{"compound": "Si2CSn", "space_group": "Fmm2", "method": "r2SCAN meta-GGA", "largest C–ligand distance in the first coordination shell [Å]": 1.918}